When As incorporated on the Ge sublattice in hexagonal Mn2Ge [P63/mmc, #194] (8.33% As-doped) is calculated with DFT-PBEsol, the density of states within about 0.4 eV of the Fermi level is 0.964 states/eV per atom, the spin polarisation near the Fermi level is -12.16 %, the net spin moment of the cell is 47.33 μB and the largest spin moment on one atom is 2.117 μB.
We ran HISS on the (10-10) face of hexagonal Ba2SrAu6 [P6/mmm, #191] (t_film = 21.4 Å) and found that its work function is 3.2 eV.
When tetragonal Mg3La4Y [P4/mmm, #123] is calculated with DFT-PBEsol, the density of states within about 0.4 eV of the Fermi level is 1.179 states/eV per atom.
When orthorhombic MgLaCd [Cmcm, #63] is calculated with BLYP (remark: doubtful: it includes the strain energy of another functional's geometry), the energy of mixing from MgLa2 and MgCd2 in the I4/mmm structure is -154.6 meV/atom.
We ran DFT (LDA) on a neutral Pb-site vacancy (site 6 of 7) in triclinic Pb7SnSe3Te5 [P1, #1] (32-site supercell, all Δμ = 0 relative to the elemental phases) (remark: doubtful: it includes the strain energy of another functional's geometry) and found that its formation energy is 1.9 eV.
We ran DFT (LDA) on the (11-20) face of hexagonal Y2TeS [P63/mmc, #194] (t_film = 10.0 Å) and found that its density of states within about 0.2 eV of the Fermi level is 0.648 states/eV per atom.
When the (110) surface of Sn5SSe4 [I4/mmm] (11.8 Å film) is calculated with DFT-PBEsol, the calculated band gap is 0.4 eV.
We ran DFT-HSE06 on the (010) surface of CsPbAs [R3m] (15.3 Å film) and found that its ionization potential is 3.0 eV.
When a neutral Al-site vacancy (site 2 of 4) in trigonal Ga2Al2TeSe3 [P3m1, #156] (48-site supercell, all Δμ = 0 relative to the elemental phases) is calculated with PET-OMat-S+D3(BJ) (machine-learned potential), the formation energy is 2.6 eV.
When a sheet of Ta2W2MoS10 [Cm] (1 layer) is calculated with PET-OMAD-S (machine-learned potential) (remark: doubtful: it includes the strain energy of another functional's geometry), the formation energy is -1.0 eV/atom.
We ran HISS on neutral Cu on the Mg site in orthorhombic Mg2Pd3Cu3 [Pmmm, #47] (32-atom simulation cell) and found that its density of states within about 0.4 eV of the Fermi level is 0.184 states/eV per atom.
We ran DFT-HSE06 on S incorporated on the Se sublattice in chalcopyrite copper indium diselenide [I-42d, #122] (sublattice concentration 1/16) (remark: doubtful: it includes the strain energy of another functional's geometry) and found that its substitution energy is -0.1 eV.